First-principles data

Al$_5$Sc$_3$O$_{12}$ in Ia$\bar{3}$d | DFT (r2SCAN) (remark: without LO-TO splitting) | highest Γ-point phonon frequency 926 1/cm
VCrO$_3$ in R3c, start: r²SCAN | spin-polarised G0W0 from r²SCAN | energy of the lowest unoccupied d state above the CBM (G0W0 from r2SCAN) 0.00 eV
NbRhSb in Pnma | DFT (r2SCAN) | maximum magnetic moment on an individual atom 0.57 μB | saturation magnetization 0.00 T | absolute spin polarisation at the Fermi level 0.00 % | E(lowest non-FM order) − E(FM) -12 meV per magnetic atom
InCa$_2$SbN$_4$ in Pmn2$_1$ | hybrid DFT (HSE06) | net spin moment 0.00 μB/atom
cadmium diphosphide in Pna2$_1$ | r²SCAN+rVV10 | mass per unit volume 4.18 g/cm³ | energy relative to competing phases -29 meV atom⁻¹ | crystal binding energy relative to isolated atoms 2.98 eV/atom [experiment: density 4.19 g/cm³ (α, single crystal, directly measured density)]
NbTl$_3$Se$_4$ in I$\bar{4}$3m | phonons at Γ and the response to a field (r²SCAN+rVV10) | total (electronic + ionic) dielectric constant passed to AMSET 18.5 | polar phonon effective energy ħω_eff 13 meV
InLa$_3$Te$_6$ in Cmc2$_1$ | r²SCAN+rVV10, averaged at 300 K | mean hole effective mass m$_h$* 0.55 mₑ
Ca$_2$P$_6$O$_{17}$ in P2$_1$ | DFT (r2SCAN) | net spin moment 0.00 μB/atom
InY$_3$S$_6$ in Pnnm | hybrid DFT (HSE06) | net spin moment 0.00 μB/atom
TiPN$_3$ in C2/c | DFT (r2SCAN) | electron density-of-states effective mass 3.54 mₑ | hole density-of-states effective mass 1.77 mₑ | minimum CB to CB+1 separation ΔE$_{min}$ around the CBM 0.00 eV | smallest principal value of the conduction-band effective mass tensor 1.07 mₑ | largest principal value of the conduction-band effective mass tensor 1.38 mₑ | splitting between the spin-up and spin-down conduction band minima 0.00 eV
stannite ZnCu$_2$SiTe$_4$ | an optimally tuned hybrid (PBE-based) | tuned amount of Fock exchange in the short range 30.6 % | spread of the Wannier function used for tuning 3.23 Å²
Y$_3$AsSe$_2$ in Immm, pair: As Se | PET-MAD, in a cluster expansion on structures that the potential relaxed and DFT didn't | fraction of antisite defects at 1000 K (ML potential cluster expansion) 66.7 % | ordering energy ΔE$_{ord}$ (CE trained on ML potential energies) 6 meV atom⁻¹